crystal & space group & case & method & result & experiment \\
\hline
GeSi3O8 & Pmmm, #47 & shear strain of +2.25% between the [001] and [100] directions & rigid-ion Morse (force field) & lowest zone-center optical phonon frequency (negative if imaginary) 130.2 cm^-1 & - \\
Hf5CN4 & R-3m, #166 & - & PET-OMat-S (machine-learned potential) & lowest zone-center optical phonon frequency (negative if imaginary) 74.32 cm^-1 & - \\
YNaOS & P3m1, #156 & using the YAgOS cell parameters & DFT (PBEsol) & lowest zone-center optical phonon frequency (negative if imaginary) -143.6 cm^-1 & - \\
PtNiGeSi & P4mm, #99 & - & DFT (PBE) & lowest zone-center optical phonon frequency (negative if imaginary) 79.04 cm^-1 & - \\
2H-SiGe & - & +2.4% [11-20] uniaxial strain & DFT-LDA & lowest zone-center optical phonon frequency (negative if imaginary) 70.52 cm^-1 & - \\
LaRu3Si2 & P6/mmm, #191 & -1.5% [0001] uniaxial strain & MACE-MPA-0 (machine-learned potential) & lowest zone-center optical phonon frequency (negative if imaginary) 63.98 cm^-1 & - \\
Al2NP & P3m1, #156 & - & r2SCAN meta-GGA & lowest zone-center optical phonon frequency (negative if imaginary) 160.0 cm^-1 & - \\
RuNi & P4/mmm, #123 & +3% strain along [100], no Poisson relaxation & PET-OMat-S (machine-learned potential) & lowest zone-center optical phonon frequency (negative if imaginary) 167.7 cm^-1 & - \\
Ni4TiAl3 & Im-3m & - & PET-OMat-S (machine-learned potential) & lowest zone-center optical phonon frequency (negative if imaginary) 114.2 cm^-1 & - \\
cubic perovskite SrTiO3 & - & - & DFT (PBE) & lowest zone-center optical phonon frequency (negative if imaginary) -131.1 cm^-1; orientationally averaged electronic relative permittivity ε_r,∞ 6.336 & electronic permittivity = 5.2 (perovskite) \\
ZrSiC2 & P3m1, #156 & - & DFT (PBE) & lowest zone-center optical phonon frequency (negative if imaginary) 18.51 cm^-1 & - \\
low cristobalite (SiO2) & - & -1.5% strain along [001], no Poisson relaxation & Vashishta (force field) & lowest zone-center optical phonon frequency (negative if imaginary) 55.51 cm^-1 & - \\